First-principles data

isolated SnO2(100) slab of 10 cation planes built from the α-PbO2-like Pbcn phase, hkl relative to a 4.7 Å × 5.7 Å × 5.2 Å cell, unpassivated by r2SCAN+rVV10 (remark: not checked against measurements) -> mean effective coordination number CN_eff for cation plane 1 from the top surface and its counterpart from the bottom surface 4.9, mean effective coordination number CN_eff for cation plane 2 from the top surface and its counterpart from the bottom surface 5.9, mean effective coordination number CN_eff for cation plane 3 from the top surface and its counterpart from the bottom surface 6.0, mean effective coordination number CN_eff for cation plane 4 from the top surface and its counterpart from the bottom surface 6.0, mean effective coordination number CN_eff for cation plane 5 from the top surface and its counterpart from the bottom surface 6.0
amorphous InGaZnO4 of low density (5.24 g/cm³), O atom (bonded to 1 In, 1 Ga and 2 Zn; 3.03 Å from the defect) at an O vacancy (charge 0; the missing O was bonded to 1 In, 1 Ga and 2 Zn; nearest metals Ga at 1.5 Å, In at 1.9 Å, Zn at 2.4 Å, Zn at 2.5 Å and Zn at 3.6 Å) by DFT-r2SCAN (remark: not checked against measurements; a learned potential made the glass; with the core hole its sign may differ) -> O 1s BE shift (initial state only) vs. mean O BE of the defect-free film 0.12 eV, initial-state O 1s core-level shift (CLS) from the same atom's binding energy in the pristine structure 0.07 eV
elementary step HCOO* + * → HCO* + O* on Mo(321) by rev-vdW-DF2 (remark: this method missed its lab check) -> transition-state energy relative to the adsorbed reactant 0.37 eV
w-AlN:La with La at 16.7% of cation sites, (0001)-oriented film at +3% biaxial strain, single Al40La8N48 special quasirandom structure, lowest unconstrained polarization-switching path found for 48 formula units by HSE06 on r2SCAN+rVV10 geometries (remark: not checked against measurements) -> ferroelectric switching barrier 33.1 meV per formula unit
wurtzite GaN, interstitial Ir atom, spin-polarized, total moment 0 μB at charge state +1 and 1 μB at charge state 0 by DFT-r2SCAN (remark: a lower electronic state was found; such values missed their lab check) -> Franck–Condon shift dFC in charge state +1, from the geometry of charge state 0 1.15 eV, Huang–Rhys factor in charge state +1, starting from the geometry of charge state 0 60, effective vibrational energy ħΩ of the charge +1 state along the +1/0 configuration coordinate 17 meV, Franck–Condon shift dFC in charge state 0, from the geometry of charge state +1 0.85 eV, Huang–Rhys factor in charge state 0, starting from the geometry of charge state +1 42, effective vibrational energy ħΩ of the charge 0 state along the +1/0 configuration coordinate 17 meV
HF-mediated Si–O bond scission in the SiO2 model cluster Si(OSiH3)2(OH)-OH in water, associative alternative to the lowest reaction path identified, at 1 M etchant with 3 more explicit waters by ωB97M-V/C-PCM//B3LYP-D4 (remark: this method missed its lab check) -> Gibbs energy of activation at 25 °C taken as the largest increase from the reactants or any preceding minimum 71.4 kJ mol⁻¹
amorphous 3:1:2 indium-gallium-zinc oxide, In atom (bonded to 5 O; 3.13 Å from the defect) at an O vacancy (charge +2; the missing O was bonded to 1 In, 1 Ga and 2 Zn; nearest metals Zn at 2.6 Å, Zn at 2.9 Å, Ga at 3.1 Å, In at 3.1 Å and In at 3.4 Å) by DFT-r2SCAN (remark: not checked against measurements; a learned potential made the glass; includes a lasting rearrangement of the glass; without the cell's charged background, about 0.2 eV higher per unit of positive charge; with the core hole its sign may differ) -> In 1s BE shift (initial state only) vs. mean In BE of the defect-free film 0.42 eV, initial-state In 1s core-level shift (CLS) from the same atom's binding energy in the pristine structure 0.03 eV
sinoite (Si2N2O), N antisite on the O site complexed with a vacant O site, charge -1, atom: Si with 4 N at 1.62 to 1.77 Å, 1.6 Å from the defect by r2SCAN ΔSCF (remark: such values missed their lab check; the frozen core may make Si's shifts 10 to 20% too large) -> Si 2p binding energy shift with respect to the pristine bulk -1.96 eV, initial-state contribution to the Si 2p core-level shift relative to the perfect crystal -1.78 eV, ΔEB(Si 2p) due to final-state effects (vs. the pristine host) -0.18 eV
CH3C(CH)CH3 adsorbate on Ir(111) by RPBE//rev-vdW-DF2 (remark: the same calculation in rev-vdW-DF2 missed its lab check; some starts fell apart, so it may be short-lived) -> E_form using CH4 gas and H2 gas as references 3.88 eV
N(CH3)2 adsorbed on Si-terminated tetragonal MoSi2(112) precovered with 14.5 Si per nm², 1.24 nm² cell by rev-vdW-DF2 (remark: this method missed its lab check on clean surfaces; the layer is metastable) -> formation energy referenced to gas-phase CH4, NH3 and H2 0.65 eV, weakening of adsorption relative to the clean surface (positive if weaker) 0.01 eV
gaseous Co(triaz)3, triaz: 1,3-diisopropyltriazenido by PBE0-D3(BJ) -> shortest Co-N distance, centre to ligand 1.908 angstrom, longest center-to-ligand Co-N distance 1.938 angstrom, IAO atomic charge at the Co center 1.07 e, q(Co) of the central atom from Bader analysis 1.33 e
TaC (tantalum carbide) in Fm-3m, B trapped at a vacancy of Ta, 3-fold C-coordinated B, relative to the defect-free host, chemical potentials of α-rhombohedral B and pure Ta by RPBE on rescaled r2SCAN geometries (remark: not checked against measurements) -> heat of solution without zero-point correction 3.99 eV
H-covered Si(110) surface, apart from the reacting sites, reaction I* + H* → HI(g) (recombinative desorption) at two bonded surface atoms (Ge-I and Ge-H), 1.25 nm² surface cell by transition-state theory on r2SCAN+rVV10 (remark: this method missed its lab check on barriers; the products lie above the transition state) -> log10 of the rate coefficient for crossing the barrier, in s⁻¹, at 400 °C -1.5, log10 of the rate coefficient for crossing the barrier, in s⁻¹, at 600 °C 1.9, log10 of the rate coefficient for crossing the barrier, in s⁻¹, at 800 °C 4.1, log10 of the rate coefficient for crossing the barrier, in s⁻¹, at 1000 °C 5.6
SiC in F-43m, perfect screw dislocation, Burgers vector 1/2⟨110⟩, line along ⟨110⟩, core structure: shuffle set, in the middle of a six-membered ring, dipole array with cores 15 Å apart by DFT-r2SCAN (remark: this method missed its lab check; the lowest core is split in two, so its energy depends on the cell) -> dislocation core energy difference from the r2SCAN lowest-energy core reconstruction 0.234 eV/Å
(2×1) Si(100) with Cl on every dimer atom, one each, etch step (*Ge)2(*SiCl)SiCl + HCl(g) → (*Ge)2SiCl2 + *SiHCl (HCl breaking the Si-Si dimer bond; Ge in place of two of the site's Si neighbours), 1.18 nm² surface cell by rev-vdW-DF2//r2SCAN+rVV10 (remark: not checked against measurements) -> adsorption energy before reaction (negative if bound) -0.14 eV, reaction energy referenced to the separated reactants -0.07 eV
amorphous In2O3, In atom (bonded to 6 O at 2.11 to 2.33 Å), defect-free, quenched sample 2 by r2SCAN with semicore states (remark: such values missed their lab check, which had only other elements; a learned potential made the glass) -> nuclear quadrupole interaction constant C_Q(¹¹⁵In) -161 MHz
an O vacancy in amorphous In-Ga-Zn oxide (In:Ga:Zn = 1:4:1), 174-atom sample no. 4, Fermi level at the conduction band minimum, against ½O2 by HSE06 (relaxed in HSE06) (remark: a learned potential made the glass; not checked against measurements) -> ΔEf of the most stable configuration among the sites, q = +2 2.90 eV, ΔEf of the most stable configuration among the sites, q = 0 2.33 eV
the aqueous cleavage of the Ge-H bond of GeH(SiH3)2-H (a cluster model of SiGe) by water, 3 further explicit waters, in pure water, direct path with no adduct by DLPNO-CCSD(T)/CBS//B3LYP-D4 plus ωB97M-V/SMD solvation (remark: this method missed its lab check; the change with temperature is unreliable; ωB97M-V's barriers for Ge and SiGe are far above those from measured etch rates) -> common logarithm of the transition-state theory (TST) rate per bond per second in pure water at 80 °C -19.6, common logarithm of the transition-state theory (TST) rate per bond per second in pure water at 160 °C -15.2
amorphous HfO2 with 6.7 OH per 100 Å² of surface, reaction [C6H5S]* + Hf(NMe2)4 → NMe2* + [C6H5S]Hf(NMe2)3 (Hf(NMe2)4 = tetrakis(dimethylamido)hafnium) at a full inhibitor layer of benzenethiol (bound by PhSH + OH* → C6H5S* + H2O; 4.2 per nm²), 1.19 nm² supercell by ωB97M-V//r2SCAN+rVV10 (remark: not checked against measurements; from a constrained structure, not a true saddle; one patch of a glass that a learned potential made) -> ETS relative to the separated reactants 1.22 eV, surface reaction barrier starting from the adsorbed state 2.05 eV
splitting of surface-bound MoO(NH3) into surface-bound MoO(NH2) and one hydrogen adatom on the (001) face of beta-Mo2N terminated by molybdenum and nitrogen by rev-vdW-DF2 (remark: this method missed its lab check) -> transition-state energy relative to the adsorbed reactant 0.41 eV
h-BN in P63/mmc, substitutional Co on the B site by DD-RSH-CAM (remark: less sure for a partly filled d or f shell; a charge may not be stable; this method missed its lab check) -> (-1/-2) double acceptor level above the valence band 6.69 eV, (-1/-2) double acceptor level below the conduction band 0.04 eV
gas-phase reaction Hf(OtBu)4 + HF → HfF(OtBu)3 + tBuOH by PBE0-D3(BJ) (remark: not checked against measurements; the saddle lies below the separated products; the reactants first form a complex; the barrier from the reactants' complex may be much higher) -> ΔH^‡ at 298 K for one step, referenced to isolated reactants -47.2 kJ mol⁻¹, activation entropy at 298 K and 1 bar for a single step, relative to separated reactants -181 J/(mol K)
C in Fd-3m, in compression along [110], other stresses relaxed by RPBE (remark: not checked against measurements) -> compressive σ_ideal (Cauchy stress, first peak) 435.6 GPa, compressive engineering strain at peak stress 22 %
Σ25 (534)[11-2] symmetric tilt grain boundary in CsCl-type RhAl by r2SCAN + Landauer transport (remark: this method missed its lab check on pure metals' clean boundaries) -> resistance-area product 2.97 fΩ m², mean probability of electron backscattering at the interface 55.6 %, G/A (Landauer) 0.1872 ×10¹⁵ S/m²
short-circuited Pt(001)/PbTiO3(001)/Pt(001) capacitor with a tetragonal P4mm film, 16 cation planes thick, ending in TiO2 below and PbO above, fcc Pt strained to fit the film, abrupt single-domain model, polarized away from the top interface, at the interface that the polarization points away from by r2SCAN+rVV10 (remark: not checked against measurements) -> areal density of O(film)–Pt(electrode) contacts 6.6 per nm², shortest contact distance between film O and electrode Pt atoms 2.01 angstrom, average contact length d_avg from oxygen in the film to platinum in the electrode 2.01 angstrom, areal density of Pb(film)–Pt(electrode) contacts 6.6 per nm², shortest contact distance between film Pb and electrode Pt atoms 2.76 angstrom, average contact length d_avg from lead in the film to platinum in the electrode 2.76 angstrom
gas-phase reaction GeCl3(NHEt) → GeCl3(NH2) + C2H4 by transition-state theory on CCSD(T)//PBE0-D3(BJ) (remark: not checked against measurements) -> log10 of the high-pressure-limit rate constant in s⁻¹ at 200 °C -19.9, log10 of the high-pressure-limit rate constant in s⁻¹ at 300 °C -14.0, log10 of the high-pressure-limit rate constant in s⁻¹ at 400 °C -9.8
amorphous Ta2O5 with 4.7×10¹⁴ OH/cm², reaction O-H* + TaCl5 → O-TaCl4* + HCl (first ligand exchange), 1.27 nm² surface cell by transition-state theory on RPBE//r2SCAN+rVV10 (remark: r2SCAN+rVV10 missed its lab check on barriers; one patch of a glass that a learned potential made; other bonds change too; the products lie above the transition state) -> log10[k(100 °C)/s⁻¹], starting from the adsorbed state 9.7, log10[k(200 °C)/s⁻¹], starting from the adsorbed state 10.5, log10[k(300 °C)/s⁻¹], starting from the adsorbed state 11.1, log10[k(400 °C)/s⁻¹], starting from the adsorbed state 11.5
single V atom on Se-deficient freestanding monolayer 1T-HfSe2, with a closest pair of Se atoms removed from the top and bottom surfaces by HSE06+rVV10 on r2SCAN+rVV10 geometries (remark: not checked against measurements; the top is a crossing of two electronic states; the empty opening is metastable; assumes that the spin changes freely) -> activation energy for penetration of the sheet from the site where it lands 1.16 eV, cross-layer diffusion barrier from the global-minimum site 1.24 eV
bare TiN(100), reaction butanal → C4H8O* (in which its C bonds to the surface's N), 1.16 nm² cell, gas at 10 Pa by transition-state theory on r2SCAN+rVV10 (remark: this method missed its lab check on sticking probabilities; the path was followed in a higher electronic state; the product can fall back, so it assumes a further step that takes 1 s; with estimated vibrations) -> log10 of the net turnover frequency in s⁻¹ at 150 °C, neglecting competing reactions -3.6, log10 of the net turnover frequency in s⁻¹ at 250 °C, neglecting competing reactions -2.9, log10 of the net turnover frequency in s⁻¹ at 350 °C, neglecting competing reactions -4.1, log10 of the net turnover frequency in s⁻¹ at 450 °C, neglecting competing reactions -5.5
elementary step C2H5* + * → C2H4* + H* on Ru(10-15) by optB88-vdW//rev-vdW-DF2 (remark: not checked against measurements) -> energy change of the surface reaction, each species adsorbed on its own -0.53 eV
amorphous Al2O3 with 7.2 OH per nm², C atom (bonded to 3 H and Si; one of 3 alike) of intact adsorbed SiMe3(OEt), coverage 0.90 per nm² by HSE06 ΔSCF on r2SCAN+rVV10 geometries (remark: its lab check passed, but had no case like this; one small patch, and a learned potential made the glass; the surface is metastable, as it has a lower form) -> C 1s core-level binding energy (CLBE, from the surface's pre-adsorption vacuum level, aligned to one measured peak) 289.85 eV
the gas-phase dissociative ionization e⁻ + Se(SH)2 → Se(SH)⁺ + SH + 2 e⁻ by ωB97M-V//ωB97X-D3(BJ) (remark: not checked against measurements; a ground state's spin is unsure) -> thermochemical reaction threshold ΔE(0 K) 11.22 eV